DFT results

PBEsol+D3(BJ) gives ordered Mg0.25Cd0.25Zn0.5Te0.75S0.25 in Cm, #8 (remark: doubtful: it includes the strain energy of another functional's geometry) an energy of mixing from MgCdZn2S4 and MgCdZn2Te4 in the Cm structure of 34.38 meV/atom.
HSE06 gives FrRbKNaOBr2 in Imm2, #44 a calculated band gap of 2.49 eV.
r2SCAN gives LuCoH6 in R-3m, #166 (under biaxial strain of +0.75% in the (0001) plane) an energy relative to the unstrained cell of 0.548 meV/atom and a mean in-plane stress, positive in tension of 1.647 GPa.
PET-OMat-S (machine-learned potential) gives ordered Sc0.4In0.4Ga0.2N in C2/m, #12 a volume of 11.8 Å³ per atom.